When the Ta-Cr-Cu compound Ta2CrCu (space group #225) is calculated with GAM, the density of states within about 0.2 eV of the Fermi level is 0.860 states/eV per atom, the mean Fermi velocity is 2.592 10⁵ m/s, the shear modulus (Hill average) is 69.45 GPa, the Young's modulus (Hill average) is 186.6 GPa, the elastic constant C11 is 261.0 GPa and the elastic constant C12 is 167.5 GPa. When Cs2FH2I3 (space group #42) is calculated with r2SCAN, the lowest optical phonon at the zone centre (negative if imaginary) is -41.48 cm⁻¹. When W3MoSe4Te4 (space group Pmm2) is calculated with r2SCAN (remark: doubtful), the electron effective mass is 0.72 m_e. We ran PET-OMat-S (machine-learned potential) on the cadmium mercury sulfide Cd4HgS5 (space group #119) and found that its lowest optical phonon at the zone centre (negative if imaginary) is 29.75 cm⁻¹, its mean lattice thermal conductivity at 300 K is 3.095 W/(m K), its lattice thermal conductivity across the c axis at 300 K is 3.752 W/(m K) and its mean lattice thermal conductivity at 300 K with a single isotope of each element is 3.166 W/(m K). When the vanadium molybdenum germanide V3Mo3Ge2 (space group #155) is calculated with LAK, the density of states within about 0.2 eV of the Fermi level is 0.411 states/eV per atom. We ran DD-PBE0+SOC on AlGa4As5 (space group R3m) and found that its calculated smallest direct gap is 1.040 eV. Measurements on Al0.2Ga0.8As (alloy, F-43m) find a band gap of 1.7 eV (film, host layers of quantum well solar cell). When AgCdCuGeSSe3 (space group #1) is calculated with r2SCAN, the volume is 23.8 Å³/atom. We ran r2SCAN on Cd2Hg2Mg2S3Te3 (space group #5) and found that its shear modulus (Hill average) is 15.34 GPa, its Young's modulus (Hill average) is 41.49 GPa, its highest zone-centre vibration of the computed cell is 337.1 cm⁻¹, its energy of mixing from MgCdHgS3 and MgCdHgTe3 in the Imm2 structure is 23.41 meV/atom, its Poisson's ratio (Hill average) is 0.353 and its longitudinal speed of sound in a polycrystal is 3.517 km/s. We ran r2SCAN+SOC on the molybdenum aluminum carbide Mo2AlC (space group #166) and found that its density of states within about 0.2 eV of the Fermi level is 1.038 states/eV per atom and its mean Fermi velocity is 3.060 10⁵ m/s. We ran r2SCAN on A15 AuTa3 (+1% (001) biaxial strain, out-of-plane dimension fixed) and found that its mean distance to the nearest neighbour is 2.694 Å, its shortest distance from Au to its first shell of neighbours is 2.920 Å and its longest distance from Au to its first shell of neighbours is 2.941 Å. When Ag2Br6GeSn (space group #146) (uniaxial strain ∥ [0001]: -1.5%) is calculated with HSE06, the calculated band gap is 3.58 eV. We ran MACE-MPA-0 (machine-learned potential) on the titanium palladium oxide TiPd2O6 (space group #162) (remark: without LO-TO splitting) and found that its highest zone-center phonon is 653 cm-1. When the Ti-Cu-Ir compound TiCu2Ir (space group #25) is calculated with r2SCAN, the electron-phonon coupling constant λ is 0.424 and the electrons' mean free path at 300 K is 6.173 nm. When CMgN2 (space group #166) (+2% isotropic strain within the (11-20) plane) is calculated with r2SCAN (remark: doubtful: two programs disagree under PBEsol), the mean lattice thermal conductivity at 300 K is 21.82 W/(m K), the lattice thermal conductivity along the c axis at 300 K is 27.18 W/(m K) and the mean lattice thermal conductivity at 300 K with a single isotope of each element is 22.60 W/(m K). When As2In5NP2 (space group #160) (at a pressure of 3 GPa) is calculated with r2SCAN (remark: without LO-TO splitting), the highest zone-center phonon is 526 cm-1. We ran PET-OMat-S+D3(BJ) (machine-learned potential) on Cu2S2SiTe (space group #44) and found that its formation energy is -0.34 eV/atom.